Q: What does ωB97M-V//ωB97X-D3(BJ) give for the gas-phase dissociation HfCpH3⁺ (rearranged) → HfCpH2 + H⁺ (remark: not checked against measurements)?
A: The dissociation energy (T = 0 K) is 8.85 eV.

Task: estimate the ωB97M-V//ωB97X-D3(BJ) result for the gas-phase dissociation GeH2(OMe2)⁺ → GeH2⁺ (as loosely held pieces) + Me2O (remark: not checked against measurements).
Answer: dissociation energy (T = 0 K) 2.07 eV

Task: estimate the ωB97M-V//ωB97X-D3(BJ) result for the gas-phase dissociation Me2C=CH2⁺ → CH3C(CH)CH3⁺ (rearranged) + H (parent molecule: isobutene) (remark: not checked against measurements).
Answer: dissociation energy (T = 0 K) 2.80 eV

Q: What does ωB97M-V//ωB97X-D3(BJ) give for bond scission of MgCl⁺ in vacuum leading to separated Mg⁺ and Cl (remark: not checked against measurements)?
A: The dissociation energy (T = 0 K) is 3.13 eV.

Q: What does ωB97M-V//ωB97X-D3(BJ) give for the gas-phase dissociation HfF4(NMe3)⁻ → HfF3(NMe3)⁻ + F (remark: not checked against measurements; the ion is at best metastable; a dipole-bound anion wouldn't show in this basis)?
A: The dissociation energy (T = 0 K) is 6.18 eV.

Q: What does ωB97M-V//ωB97X-D3(BJ) give for the gas-phase dissociation InH2(NHtBu)⁻ → InH(NHtBu) + H⁻ (remark: not checked against measurements)?
A: The dissociation energy (T = 0 K) is 2.71 eV.

Task: estimate the ωB97M-V//ωB97X-D3(BJ) result for the gas-phase reaction ZrCl3(NCO)⁻ → ZrCl2(NCO)⁻ + Cl (remark: not checked against measurements; a ground state's spin is unsure; spin-contaminated).
Answer: dissociation energy (T = 0 K) 5.17 eV

Task: estimate the ωB97M-V//ωB97X-D3(BJ) result for the gas-phase dissociation Cp⁺ → C5H4 (SMILES [C]1C=CC=C1) + H⁺ (parent molecule: cyclopentadienyl radical) (remark: not checked against measurements).
Answer: dissociation energy (T = 0 K) 9.98 eV

Task: estimate the ωB97M-V//ωB97X-D3(BJ) result for the gas-phase dissociation ZrF4(AsH3)⁻ → ZrF3(AsH3) + F⁻ (remark: not checked against measurements).
Answer: dissociation energy (T = 0 K) 3.74 eV

Task: estimate the ωB97M-V//ωB97X-D3(BJ) result for the unimolecular decomposition Hf(GeH3)Cl3⁻ → GeH3 + HfCl3⁻ in vacuum (remark: not checked against measurements).
Answer: dissociation energy (T = 0 K) 2.70 eV

Task: estimate the ωB97M-V//ωB97X-D3(BJ) result for the gas-phase dissociation Si(nPr)(OMe)2⁺ → Si(nPr)(OMe)⁺ + OCH3 (remark: not checked against measurements).
Answer: dissociation energy (T = 0 K) 5.20 eV

Task: estimate the ωB97M-V//ωB97X-D3(BJ) result for the gas-phase dissociation As(OEt)3⁻ → As(OEt)2 + OEt⁻ (remark: not checked against measurements; the ion is at best metastable).
Answer: dissociation energy (T = 0 K) 1.44 eV

Task: estimate the ωB97M-V//ωB97X-D3(BJ) result for the gas-phase reaction RhOF2⁻ → RhF2⁻ + O (remark: not checked against measurements).
Answer: dissociation energy (T = 0 K) 3.56 eV

Task: estimate the ωB97M-V//ωB97X-D3(BJ) result for the gas-phase dissociation GeMe(OH)⁺ → Ge(OH)⁺ + CH3 (remark: not checked against measurements).
Answer: dissociation energy (T = 0 K) 1.12 eV

Task: estimate the ωB97M-V//ωB97X-D3(BJ) result for the unimolecular decomposition InH3(C2H4)⁻ → C2H4 + InH3⁻ in vacuum (remark: not checked against measurements).
Answer: dissociation energy (T = 0 K) 0.28 eV

Q: What does ωB97M-V//ωB97X-D3(BJ) give for the gas-phase dissociation WCl5(NEtMe)⁻ → WCl5⁻ + NEtMe (remark: not checked against measurements; far from the other functionals)?
A: The dissociation energy (T = 0 K) is 2.26 eV.

Task: estimate the ωB97M-V//ωB97X-D3(BJ) result for the gas-phase dissociation In(O)H⁺ → InO⁺ (as loosely held pieces) + H (remark: not checked against measurements).
Answer: dissociation energy (T = 0 K) 2.40 eV

Q: What does ωB97M-V//ωB97X-D3(BJ) give for the reaction Fe(CO)5⁺(g) → Fe(CO)4(g) + CO⁺(g) (remark: not checked against measurements; the double hybrid and the other functionals disagree; far from the other functionals; may be wrong, to judge by measurements; a ground state's spin is unsure)?
A: The dissociation energy (T = 0 K) is 8.25 eV.

Q: What does ωB97M-V//ωB97X-D3(BJ) give for the gas-phase dissociation Y(vinyl)Cl2⁺ (rearranged) → Y(vinyl)Cl + Cl⁺ (remark: not checked against measurements)?
A: The dissociation energy (T = 0 K) is 9.66 eV.

Task: estimate the ωB97M-V//ωB97X-D3(BJ) result for the gas-phase dissociation ZrCpH⁻ → ZrH⁻ + Cp (remark: not checked against measurements; a ground state's spin is unsure).
Answer: dissociation energy (T = 0 K) 4.42 eV

Q: What does ωB97M-V//ωB97X-D3(BJ) give for loss of H⁺ from gas-phase SiH(OH)2⁺ leaving neutral Si(OH)2 (remark: not checked against measurements)?
A: The dissociation energy (T = 0 K) is 8.29 eV.

Q: What does ωB97M-V//ωB97X-D3(BJ) give for the gas-phase dissociation MoCpH(CO)⁺ → MoH(CO) + Cp⁺ (remark: not checked against measurements)?
A: The dissociation energy (T = 0 K) is 5.62 eV.

Task: estimate the ωB97M-V//ωB97X-D3(BJ) result for the gas-phase dissociation ZrCl4(NHMe2)⁺ (in loosely held pieces) → ZrCl3(NHMe2) + Cl⁺ (remark: not checked against measurements).
Answer: dissociation energy (T = 0 K) 8.75 eV

Q: What does ωB97M-V//ωB97X-D3(BJ) give for the gas-phase dissociation BF3(OH2)⁺ (in loosely held pieces) → BF3 + H2O⁺ (remark: not checked against measurements)?
A: The dissociation energy (T = 0 K) is 0.68 eV.